DFT results

According to rev-vdW-DF2, BaScAu (100) in P4/nmm (slab thickness = 14.5 Å) has a N(E) within ~0.2 eV of E_F of 1.469 states/eV per atom.
According to HSE06, a germanium substitutional on silicon (Ge(Si)) in Ba2PtSi in Amm2 (on 1 of 8 sublattice sites) has a N(E) within ~0.4 eV of E_F of 0.437 states/eV per atom.
According to HSE06+D3(BJ), a 2D sheet of TiAsS4 in P2/m (1L) has a theoretical band gap of 0.0 eV.
According to r2SCAN, Cs2SrZn2Se4 (010) in C2/m (slab thickness = 4.2 Å) has a theoretical minimum direct energy gap of 2.372 eV.
At the SevenNet-0 (machine-learned potential) level, CoAuAgSn2 in P3m1 (remark: doubtful: it relaxed to a cell whose proportions differ from the given one's by over 8%; without LO-TO splitting) shows an ω_max(Γ) of 165 cm⁻¹.
According to HSE06, the (11-20) surface of BaBePH in P3m1 (9.9 Å film) has a geometric slab thickness excluding atomic radii of 9.925 angstrom and a min. internuclear distance of 1.435 angstrom.
At the HLE16 level, ordered CuGa0.5Al0.5S2 in Fmm2 shows a theoretical band gap of 2.0 eV.
At the SevenNet-l3i5 (machine-learned potential) level, La4SeS3O4 in Cm shows a v_t (polycrystal) of 2.479 km/s and a θ_D from elastic constants of 304.6 K.
According to MACE-MPA-0 (machine-learned potential), Co5GaBC in Imm2 has a ΔH_f of -0.1 eV per atom.
At the TM level, a 2D sheet of titanium diselenide in P63/mmc (1L) (remark: doubtful) shows a work function of 5.3 eV.
At the r2SCAN level, Sn substituting for In in PdAu5In2 in Pbam (1 in 8) shows a N(E) within ~0.4 eV of E_F of 0.340 states/eV per atom.
According to HISS, a 2D sheet of Sr2CaI6 in C2/m (2 layers thick) has a theoretical band gap of 5.4 eV.